First-principles data

| Crystal | Space group | Method | Mean atomic volume [Å³/atom] |
|---|---|---|---|
| ordered AlAs0.75Sb0.25 | R3m | DFT-r2SCAN | 24.5 |